SiMe3(NHSiMe3) adsorbed on a free sheet of graphene, 0.77 intact molecules per nm²; RPBE-D3//r2SCAN+rVV10 (remark: not checked against measurements); adsorption energy (negative if bound) -0.54 eV